First-principles data

[r2SCAN+rVV10 with HSE06 band edges] CsCuO(100)/monoclinic BiVO4(010): valence band offset Ev(CsCuO) − Ev(BiVO4) = 2.49 eV, conduction band offset Ec(CsCuO) − Ec(BiVO4) = 1.54 eV
[r2SCAN+rVV10 with HSE06 band edges] CdTe(110)/PdS(101): valence band offset Ev(CdTe) − Ev(PdS) = 0.227 eV, conduction band offset Ec(CdTe) − Ec(PdS) = 0.637 eV
[r2SCAN+rVV10 with HSE06 band edges] Bi2Al4O9(001)/Sb2S3(101), coincidence cell 2: valence band offset Ev(Bi2Al4O9) − Ev(Sb2S3) = 0.351 eV, conduction band offset Ec(Bi2Al4O9) − Ec(Sb2S3) = 2.43 eV
[r2SCAN+rVV10 with HSE06 band edges] R-3m Sr3P2O8(0001) on P-4m2 InGaSb2(100) [zincblende (110)]: valence band offset Ev(Sr3P2O8) − Ev(InGaSb2) = -0.989 eV, conduction band offset Ec(Sr3P2O8) − Ec(InGaSb2) = 6.43 eV
[r2SCAN+rVV10 with HSE06 band edges] C2/m ZnV2O6(001) on P42/mbc PdSe(100): valence band offset Ev(ZnV2O6) − Ev(PdSe) = -1.79 eV, conduction band offset Ec(ZnV2O6) − Ec(PdSe) = 0.881 eV
[r2SCAN+rVV10 with HSE06 band edges] Rb2PtCl6(110)/CaO(100): valence band offset Ev(Rb2PtCl6) − Ev(CaO) = -1.78 eV, conduction band offset Ec(Rb2PtCl6) − Ec(CaO) = -4.08 eV
[r2SCAN+rVV10 with HSE06 band edges] BaNiO3(11-20)/NaMgAs(001): valence band offset Ev(BaNiO3) − Ev(NaMgAs) = -2.55 eV, conduction band offset Ec(BaNiO3) − Ec(NaMgAs) = -1.11 eV
[r2SCAN+rVV10 with HSE06 band edges] ZnGa2Te4(100)/AlP(100): valence band offset Ev(ZnGa2Te4) − Ev(AlP) = 1.32 eV, conduction band offset Ec(ZnGa2Te4) − Ec(AlP) = 0.597 eV
[r2SCAN+rVV10 with HSE06 band edges] LiI(111)/rhombohedral Al2O3(0001): valence band offset Ev(LiI) − Ev(Al2O3) = 1.64 eV, conduction band offset Ec(LiI) − Ec(Al2O3) = -1.60 eV
[r2SCAN+rVV10 with HSE06 band edges] GdGaO3(100)/MgS(100) (remark: 4f levels left out): valence band offset Ev(GdGaO3) − Ev(MgS) = -1.98 eV, conduction band offset Ec(GdGaO3) − Ec(MgS) = 0.00479 eV
[r2SCAN+rVV10 with HSE06 band edges] I41/amd CaCrO4(101) on F-43m GaSb(110): valence band offset Ev(CaCrO4) − Ev(GaSb) = -3.00 eV, conduction band offset Ec(CaCrO4) − Ec(GaSb) = -0.0506 eV
[r2SCAN+rVV10 with HSE06 band edges] Pnma YCuS2(100) on F-43m CdTe(100): valence band offset Ev(YCuS2) − Ev(CdTe) = -0.634 eV, conduction band offset Ec(YCuS2) − Ec(CdTe) = 0.726 eV
[r2SCAN+rVV10 with HSE06 band edges] P-3m1 SrMg2As2(0001) on P63/mmc MoS2(0001): valence band offset Ev(SrMg2As2) − Ev(MoS2) = 1.09 eV, conduction band offset Ec(SrMg2As2) − Ec(MoS2) = 1.50 eV
[r2SCAN+rVV10 with HSE06 band edges] MgAl2O4(100)/ZnAl2Se4(100): valence band offset Ev(MgAl2O4) − Ev(ZnAl2Se4) = -2.72 eV, conduction band offset Ec(MgAl2O4) − Ec(ZnAl2Se4) = 1.32 eV
[r2SCAN+rVV10 with HSE06 band edges] YNiSb(110)/CsH(110), coincidence cell 2: valence band offset Ev(YNiSb) − Ev(CsH) = 2.95 eV, conduction band offset Ec(YNiSb) − Ec(CsH) = 0.126 eV
[r2SCAN+rVV10 with HSE06 band edges] AlSb(110)/LiI(110), coincidence cell 3: valence band offset Ev(AlSb) − Ev(LiI) = 2.23 eV, conduction band offset Ec(AlSb) − Ec(LiI) = -1.18 eV